First-principles data

wurtzite BeO, point defect F(O), defect charge +1, conc. 1E20 cm-3, w/o free-carrier scattering, directional avg.
functional: HSE06 (partly with r2SCAN force constants) + T-matrix and Boltzmann transport
remark: the same calculation in r2SCAN missed its lab check on dopants that give free carriers; the defect's scattering is probably a little low
relative decrease in lattice thermal conductivity κ_L at 300 K: 34 %
added lattice thermal resistivity Δ(1/κ_L) at 300 K: 1.3 m K/kW

ZnO, point defect S(O), neutral defects, 1 × 10²⁰ cm⁻³, directionally averaged
functional: PBEsol (partly with r2SCAN force constants) + T-matrix and Boltzmann transport
remark: the same calculation in r2SCAN missed its lab check
relative decrease in lattice thermal conductivity κ_L at 300 K: 18 %
added lattice thermal resistivity Δ(1/κ_L) at 300 K: 4.9 m K/kW

GaAs, point defect Pᵢ, 1E20 defects/cc, defect charge +1, free-carrier scattering off
functional: HSE06 (partly with r2SCAN force constants) + T-matrix and Boltzmann transport
remark: the same calculation in r2SCAN missed its lab check on dopants that give free carriers; the defect's scattering is probably a little low; from a small supercell, whose images affect the defect strongly
relative decrease in lattice thermal conductivity κ_L at 300 K: 61 %
added lattice thermal resistivity Δ(1/κ_L) at 300 K: 34 m K/kW

zinc-blende GeSi, point defect Ni(Si), ordered structure, neutral charge state, defect concentration 1×10²⁰ cm⁻³
functional: PBEsol (partly with r2SCAN force constants) + T-matrix and Boltzmann transport
remark: the same calculation in r2SCAN missed its lab check; rough, as its electronic state depends on the k-points; the real, disordered material conducts heat much less well; the force constants are rough; sensitive to a small gap between the defect's levels
relative decrease in lattice thermal conductivity κ_L at 300 K: 79 %
added lattice thermal resistivity Δ(1/κ_L) at 300 K: 35 m K/kW

monoclinic HfO₂ [P2₁/c, No. 14], point defect Sn(Hf), neutral defects, 1 × 10²⁰ cm⁻³, directionally averaged
functional: PBEsol (partly with r2SCAN force constants) + T-matrix and Boltzmann transport
remark: the same calculation in r2SCAN missed its lab check; the host's anharmonic force constants fit less well than usual
relative decrease in lattice thermal conductivity κ_L at 300 K: 4.6 %
added lattice thermal resistivity Δ(1/κ_L) at 300 K: 3.6 m K/kW

zinc-blende SiC, point defect Ga(C), defect density 1e20 cm-3, +2 charge state, 3 unpaired spins, electron-phonon scattering not included
functional: HSE06 (partly with r2SCAN force constants) + T-matrix and Boltzmann transport
remark: the same calculation in r2SCAN missed its lab check on dopants that give free carriers; the defect's scattering is probably a little low; leaves out scattering by the defect's spin or reorientation; may not be converged in the phonon mesh; from a small supercell, whose images affect the defect strongly
relative decrease in lattice thermal conductivity κ_L at 300 K: 61 %
added lattice thermal resistivity Δ(1/κ_L) at 300 K: 2.9 m K/kW

zinc-blende BN, point defect Hf(B), 1E20 defects/cc, defect charge +1, free-carrier scattering off
functional: PBEsol (partly with r2SCAN force constants) + T-matrix and Boltzmann transport
remark: the same calculation in r2SCAN missed its lab check on dopants that give free carriers; the defect's scattering is probably a little low; from a small supercell, whose images affect the defect strongly
relative decrease in lattice thermal conductivity κ_L at 300 K: 70 %
added lattice thermal resistivity Δ(1/κ_L) at 300 K: 2.7 m K/kW

zinc-blende BP [F4̄3m, No. 216], point defect Ge(B), 1E20 defects/cc, defect charge +1, free-carrier scattering off
functional: HSE06 (partly with r2SCAN force constants) + T-matrix and Boltzmann transport
remark: the same calculation in r2SCAN missed its lab check on dopants that give free carriers; from a small supercell, whose images affect the defect strongly
relative decrease in lattice thermal conductivity κ_L at 300 K: 66 %
added lattice thermal resistivity Δ(1/κ_L) at 300 K: 3.6 m K/kW

GaN, point defect Co(Ga), charge state -1, 3 unpaired electrons, free-carrier scattering neglected, defect concentration 1 × 10²⁰ cm⁻³, directionally averaged
functional: HSE06 (partly with r2SCAN force constants) + T-matrix and Boltzmann transport
remark: the same calculation in r2SCAN missed its lab check on dopants that give free carriers; the defect's scattering is probably a little low; leaves out scattering by the defect's spin or reorientation
relative decrease in lattice thermal conductivity κ_L at 300 K: 17 %
added lattice thermal resistivity Δ(1/κ_L) at 300 K: 0.87 m K/kW

zinc-blende AlP [F4̄3m, No. 216], point defect B(P), 1E20 defects/cc, defect charge -2, free-carrier scattering off
functional: PBEsol (partly with r2SCAN force constants) + T-matrix and Boltzmann transport
remark: the same calculation in r2SCAN missed its lab check on dopants that give free carriers; the defect's scattering is probably a little low
relative decrease in lattice thermal conductivity κ_L at 300 K: 19 %
added lattice thermal resistivity Δ(1/κ_L) at 300 K: 2.8 m K/kW

ZnInGaO₄ [R3m, No. 160], oxygen vacancies, ordered structure, O site coordinated by 1 Zn and 3 In, +2 charge state, electron-phonon scattering neglected, defect concentration 1×10²⁰ cm⁻³, directionally averaged
functional: r2SCAN + T-matrix and Boltzmann transport
remark: this method missed its lab check on dopants that give free carriers; the defect's scattering is probably a little low; the real, disordered material conducts heat much less well; probably a little high, from the phonon mesh; a lower structure may have been missed; this charge state may not be the stable one
relative decrease in lattice thermal conductivity κ_L at 300 K: 19 %
added lattice thermal resistivity Δ(1/κ_L) at 300 K: 9.6 m K/kW

monoclinic ZrO2 [P21/c], C on Zr's site, neutral, C relaxed off the site, like an interstitial beside a vacancy, 1e20 defects/cm³, averaged over directions
functional: r2SCAN + T-matrix and Boltzmann transport
remark: this method missed its lab check; the host's anharmonic force constants fit less well than usual
relative decrease in lattice thermal conductivity κ_L at 300 K: 25 %
added lattice thermal resistivity Δ(1/κ_L) at 300 K: 31 m K/kW

β-Ga2O3 [C2/m], interstitial Li, charge +1, no free-carrier scattering, 1e20 defects/cm³, averaged over directions
functional: PBEsol (partly with r2SCAN force constants) + T-matrix and Boltzmann transport
remark: the same calculation in r2SCAN missed its lab check on dopants that give free carriers; the defect's scattering is probably a little low; probably a little high, from the phonon mesh
relative decrease in lattice thermal conductivity κ_L at 300 K: 13 %
added lattice thermal resistivity Δ(1/κ_L) at 300 K: 8.8 m K/kW

beta-Si₃N₄, point defect Fe(Si), charge state -1, 5 unpaired electrons, free-carrier scattering neglected, defect concentration 1 × 10²⁰ cm⁻³, directionally averaged
functional: PBEsol (partly with r2SCAN force constants) + T-matrix and Boltzmann transport
remark: the same calculation in r2SCAN missed its lab check on dopants that give free carriers; the defect's scattering is probably a little low; leaves out scattering by the defect's spin or reorientation; this method makes the pure crystal's conductivity far too high; a defect's relative effect may be much too large
relative decrease in lattice thermal conductivity κ_L at 300 K: 52 %

α-Al₂O₃ [R3̄c, No. 167], aluminum-site vanadium, charge state -1, 3 unpaired electrons, free-carrier scattering neglected, defect concentration 1 × 10²⁰ cm⁻³, directionally averaged
functional: PBEsol (partly with r2SCAN force constants) + T-matrix and Boltzmann transport
remark: the same calculation in r2SCAN missed its lab check on dopants that give free carriers; the defect's scattering is probably a little low; leaves out scattering by the defect's spin or reorientation
relative decrease in lattice thermal conductivity κ_L at 300 K: 12 %
added lattice thermal resistivity Δ(1/κ_L) at 300 K: 3.8 m K/kW

c-In₂O₃, point defect Pt(In), In position of site symmetry S₆, defect charge +1, defect density 1E20/cm³, electron-phonon scattering not included
functional: PBEsol (partly with r2SCAN force constants) + T-matrix and Boltzmann transport
remark: the same calculation in r2SCAN missed its lab check on dopants that give free carriers; the defect's scattering is probably a little low
relative decrease in lattice thermal conductivity κ_L at 300 K: 6.3 %
added lattice thermal resistivity Δ(1/κ_L) at 300 K: 5.3 m K/kW

Ge, point defect Zn(Ge), 1E20 defects/cc, defect charge -2, free-carrier scattering off
functional: HSE06 (partly with r2SCAN force constants) + T-matrix and Boltzmann transport
remark: the same calculation in r2SCAN missed its lab check on dopants that give free carriers
relative decrease in lattice thermal conductivity κ_L at 300 K: 26 %
added lattice thermal resistivity Δ(1/κ_L) at 300 K: 5.2 m K/kW

Si, point defect Hf(Si), charge state 0, optimized geometry with off-center Hf, 1E20 defects/cc
functional: r2SCAN + T-matrix and Boltzmann transport
remark: this method missed its lab check
relative decrease in lattice thermal conductivity κ_L at 300 K: 75 %
added lattice thermal resistivity Δ(1/κ_L) at 300 K: 18 m K/kW

C [Fd3̄m, No. 227], point defect Ca(C), q = -1, S = 1/2, n_def = 1 × 10²⁰ cm⁻³, no scattering by free electrons or holes
functional: r2SCAN + T-matrix and Boltzmann transport
remark: this method missed its lab check on dopants that give free carriers; leaves out scattering by the defect's spin or reorientation
relative decrease in lattice thermal conductivity κ_L at 300 K: 81 %
added lattice thermal resistivity Δ(1/κ_L) at 300 K: 1.8 m K/kW

zinc-blende InAs [F-43m], O on As's site, charge +1, no free-carrier scattering, 1e20 defects/cm³
functional: HSE06 (partly with r2SCAN force constants) + T-matrix and Boltzmann transport
remark: the same calculation in r2SCAN missed its lab check on dopants that give free carriers; the defect's scattering is probably a little low
relative decrease in lattice thermal conductivity κ_L at 300 K: 64 %
added lattice thermal resistivity Δ(1/κ_L) at 300 K: 65 m K/kW

AlAs, point defect F(As), defect charge +2, F in a relaxed off-site position, scattering by free carriers excluded, 1e20 defects per cm³
functional: HSE06 (partly with r2SCAN force constants) + T-matrix and Boltzmann transport
remark: the same calculation in r2SCAN missed its lab check on dopants that give free carriers; the defect's scattering is probably a little low
relative decrease in lattice thermal conductivity κ_L at 300 K: 74 %
added lattice thermal resistivity Δ(1/κ_L) at 300 K: 29 m K/kW

AlSb, point defect B(Al), neutral defects at 1e20 cm⁻³
functional: HSE06 (partly with r2SCAN force constants) + T-matrix and Boltzmann transport
remark: the same calculation in r2SCAN missed its lab check
relative decrease in lattice thermal conductivity κ_L at 300 K: 46 %
added lattice thermal resistivity Δ(1/κ_L) at 300 K: 13 m K/kW

MgO, point defect As(Mg), 1E20 defects/cc, defect charge +3, free-carrier scattering off
functional: PBEsol (partly with r2SCAN force constants) + T-matrix and Boltzmann transport
remark: the same calculation in r2SCAN missed its lab check on dopants that give free carriers; the defect's scattering is probably a little low
relative decrease in lattice thermal conductivity κ_L at 300 K: 27 %
added lattice thermal resistivity Δ(1/κ_L) at 300 K: 7.0 m K/kW

AlN, point defect Mnᵢ, defect charge +1, conc. 1E20 cm-3, w/o free-carrier scattering, directional avg.
functional: PBEsol (partly with r2SCAN force constants) + T-matrix and Boltzmann transport
remark: the same calculation in r2SCAN missed its lab check on dopants that give free carriers; the defect's scattering is probably a little low
relative decrease in lattice thermal conductivity κ_L at 300 K: 47 %
added lattice thermal resistivity Δ(1/κ_L) at 300 K: 2.8 m K/kW